First-principles data

inverse Heusler Fe2CoSi by PBEsol → mean spin polarisation of a current that phonons alone scatter 38 %, largest spin polarisation along any direction of a current that phonons alone scatter 38 %, size of the mean spin polarisation of a current that phonons alone scatter 38 %, phonon-limited resistivity at 300 K along the best direction 10.27 μΩ cm
D03 FeCo3 by PBEsol → mean spin polarisation of a current that phonons alone scatter 91 %, largest spin polarisation along any direction of a current that phonons alone scatter 91 %, size of the mean spin polarisation of a current that phonons alone scatter 91 %, phonon-limited resistivity at 300 K along the best direction 3.66 μΩ cm